Calculated properties

Formula  Space group  Theory  Compression modulus [GPa]
PbSnTe2  P4/mmm  GAM  30